DFT results

With HSE03, we obtain for Ta2Mn (001) (I4/mmm) (14.5 Å thin film) a vacuum work function of 4.37 eV.